Simulation summary

When the reaction Ni(Me-amd)2* → Ni(CH3NC(CH3)NCH2)(Me-amd)* + H* on Ni/Si-terminated NiSi(111) precovered with 2.6 H per nm² (1.54 nm² cell, Me-amd: N,N'-dimethylacetamidinate) is calculated with harmonic transition-state theory on optB88-vdW//rev-vdW-DF2 (remark: the same calculation in rev-vdW-DF2 missed its lab check on clean surfaces' barriers; may be too fast, as any rise to the separated fragments isn't counted), the log10 of the forward rate constant in s⁻¹ (200 °C) is 2.1, the log10 of the forward rate constant in s⁻¹ (300 °C) is 4.0, the log10 of the forward rate constant in s⁻¹ (400 °C) is 5.3 and the log10 of the reaction probability per collision from the gas (300 °C, if the layer doesn't block it) is 0.0.

We ran ωB97X-D3(BJ) on the gas-phase protolysis MoO2(acac)2 + HN(CH3)2 → MoO2(N(CH3)2)(acac) + Hacac (Hacac: acetylacetone (enol), acac: acetylacetonate) and found that its Mo-N distance (new bond in the first product) is 1.92 Å, its Mo-N Mayer bond order (new bond in the first product) is 1.09, its Hirshfeld charge on the Mo in the first product is 0.91 e, its H-O distance (new bond in the second product) is 1.01 Å and its H-O Mayer bond order (new bond in the second product) is 0.86.

We ran r2SCAN on an O atom (bonded to 4 Zn; 3.74 Å from the defect) (the higher in coupling of 2 such) at an O vacancy (charge 0; the missing O was bonded to 4 Zn; nearest metals Zn at 1.5 Å, Zn at 1.5 Å, Zn at 1.9 Å, Zn at 2.4 Å and Zn at 3.4 Å) in amorphous Ga-Zn oxide (Ga:Zn = 1:5) (remark: such values missed their lab check; a learned potential made the glass; the sign means little, as η is near 1) and found that its quadrupole coupling C_Q of ¹⁷O is 0.78 MHz and its field-gradient asymmetry η is 0.95.

We ran LAK on r2SCAN geometries on an O atom (bonded to 2 In and 2 Zn; 2.56 Å from the defect) at two interstitial H from a split H2 (charge 0; as one H on metal and a hydroxyl; the metals nearest to either H are Zn at 1.6 Å, Zn at 1.7 Å, Zn at 2.5 Å, Zn at 2.5 Å and In at 2.7 Å) in amorphous In-Zn oxide (In:Zn = 1:3) (remark: such values missed their lab check; a learned potential made the glass; includes a lasting rearrangement of the glass) and found that its quadrupole coupling C_Q of ¹⁷O is 5.37 MHz.

We ran r2SCAN on HSE06 geometries on C_B-H_i in hexagonal BN (at the measured lattice, charge +1, spin 1/2, about C3v symmetry, nucleus: B with 3 N at 1.43 to 1.47 Å, 2.9 Å from the atom with the most spin, mean of 6 alike) (remark: this charge is never the stable one; in a test radical the isotropic part was over 25% off the all-electron value) and found that its isotropic ¹¹B hyperfine coupling a is -6.91 MHz and its axial ¹¹B hyperfine coupling b (A∥ = a + 2b) is 0.90 MHz.

When the gas-phase dissociative ionization e⁻ + YCl3(thf) → YCl3⁺ + THF + 2 e⁻ (thf: tetrahydrofuran) is calculated with B2GP-PLYP-D3(BJ)//ωB97X-D3(BJ) (remark: not checked against measurements), the thermochemical threshold energy at 0 K is 12.31 eV.

We ran LAK on r2SCAN geometries on a Zn atom (with a share of the trapped electrons; neighbours O at 1.92, 2.03 and 2.11 Å; nearest metal In at 2.49 Å; 4.28 Å from the defect) at interstitial H (charge -1; as a hydroxyl; nearest metals In at 2.3 Å, In at 2.5 Å, Zn at 2.5 Å, Zn at 2.6 Å and Zn at 2.7 Å) in amorphous 2:1:3 indium-gallium-zinc oxide (remark: such values missed their lab check; a learned potential made the glass; metals trap two of the electrons, and in HSE06 such forms are almost never as stable as charge +1) and found that its quadrupole coupling C_Q of ⁶⁷Zn is -26.5 MHz and its field-gradient asymmetry η is 0.44.

When substitutional Ga on the Si site near the interface of Si3N4 on the polar faces of GaN (depth 5.6 Å in a-Si3N4 from interface 1 with the Ga face (0001) of GaN, site with 4 N neighbours) is calculated with HSE06 (remark: one site in one model; a metastable level; includes a wider rearrangement of the stack; involves a charge at which the stack's own anions bond to each other; its depth differs with its charge; this method missed its lab check), the transition level above valence band of GaN (+1/0) is 1.56 eV, the transition level below conduction band of GaN (+1/0) is 1.65 eV, the transition level above valence band of amorphous Si3N4 (+1/0) is 1.19 eV and the transition level below conduction band of amorphous Si3N4 (+1/0) is 3.25 eV.

We ran r2SCAN on the C interstitial near the SiO2/4H-SiC(1-100) interface (1.1 Å into the amorphous SiO2 from interface 1, bonded to 1 C + 1 O at charge +2, bonded to 1 O + 2 Si at charge -2, Fermi level at the VBM of 4H-SiC, against graphite) (remark: one site in one model; includes a wider rearrangement of the stack; its rebonding leaves an atom further out short of a bond; the defect moves or rebonds away from this site; its depth differs with its charge; not checked against measurements) and found that its formation energy (charge +1) is 2.56 eV.

We ran LAK on r2SCAN geometries on an In atom (bonded to 5 O; to 6 O without the defect; 2.44 Å from the defect) at an O vacancy (charge +2; the missing O was bonded to 2 In and 1 Ga; nearest metals Ga at 2.0 Å, In at 2.4 Å, In at 2.4 Å, Zn at 3.1 Å and Ga at 3.3 Å) in amorphous 2:1:2 indium-gallium-zinc oxide (remark: such values missed their lab check, which had only other elements; a learned potential made the glass) and found that its quadrupole coupling C_Q of ¹¹⁵In is -251 MHz.

We ran binary-encounter-Bethe (BEB) theory on G0W0 levels//ωB97X-D3(BJ) on gaseous CuCp(PMe3) (name: (cyclopentadienyl)(trimethylphosphine)copper) (remark: not checked against measurements) and found that its peak total electron-impact ionization cross section is 29.5 Å² and its electron energy at the peak of the ionization cross section is 78 eV.

When the transition state for the gas-phase silylation reaction ZnCl2 + Si2Cl6 → Zn(SiCl3)Cl + SiCl4 (reaction path with 2S+1 = 1) is calculated with ωB97X-D3(BJ), the magnitude of the imaginary frequency is 135 cm-1, the Zn-Cl distance (shorter additional bond between the two reactants) is 2.64 Å, the Zn-Cl Mayer bond order (shorter additional bond between the two reactants) is 0.23, the Zn-Cl distance (longer additional bond between the two reactants) is 2.73 Å, the Zn-Cl Mayer bond order (longer additional bond between the two reactants) is 0.20 and the Zn-Si distance (additional bond between the two reactants) is 2.70 Å.